Calculated properties

r²SCAN predicts that LiSr3CeMgCd4As7 (R3m) (remark: the magnetic order is undecided) has a maximum local magnetic moment of 0.30 μB, a saturation magnetic polarisation Js of 0.00 T and an energy gain of the FM state over the most stable alternative spin configuration of -1.8 meV per magnetic atom.